| compound | symmetry | method | result |
|---|---|---|---|
| GaAl3PAs3 | Cm | HSE06 | volume 22.3 Å³ per atom |
| LaCu2Ga3 | P6/mmm | PET-OMat-S (machine-learned potential) | bulk modulus 82 GPa |